DFT results

1. ThCu2P2 (P-3m1), at 300 K: DFT-r2SCAN median heat-carrier speed in the most thermally conductive direction 1.6 km/s, median heat-carrier lifetime in the most thermally conductive direction 21 ps
2. Bi2Se2S (R3m), at a temperature of 300 K: r2SCAN+rVV10 median heat-carrier speed in the most thermally conductive direction 1.2 km/s, median heat-carrier lifetime in the most thermally conductive direction 17 ps
3. YInSe3 (yttrium indium selenide) (R3m), at a temperature of 600 K: r2SCAN+rVV10 median heat-carrier speed in the most thermally conductive direction 1.4 km/s, median heat-carrier lifetime in the most thermally conductive direction 10 ps
4. CrMoS4 (chromium molybdenum sulfide) (P-6m2), at a temperature of 600 K: r2SCAN+rVV10 median phonon group velocity (heat-carrying modes, minimum-κ direction) 1.8 km/s, median relaxation time τ of the heat carriers in the most thermally resistive direction 41 ps
5. BiCuO3 (P21/c), at 600 K: DFT-r2SCAN median phonon group velocity (heat-carrying modes, minimum-κ direction) 1.3 km/s, median relaxation time τ of the heat carriers in the most thermally resistive direction 11 ps
6. Cs2Ni3S4 (cesium nickel sulfide) (P6_3/mmc), at a temperature of 600 K: r2SCAN+rVV10 median heat-carrier speed in the most thermally conductive direction 1.8 km/s, median heat-carrier lifetime in the most thermally conductive direction 4.9 ps
7. Y2TeSe2 (Immm), at a temperature of 600 K: r2SCAN+rVV10 median heat-carrier speed in the most thermally conductive direction 2.2 km/s, median heat-carrier lifetime in the most thermally conductive direction 2.4 ps
8. CsPrHgSe3 (Cmcm), at 300 K: r2SCAN+rVV10 median phonon group velocity (heat-carrying modes, minimum-κ direction) 1.0 km/s, median relaxation time τ of the heat carriers in the most thermally resistive direction 18 ps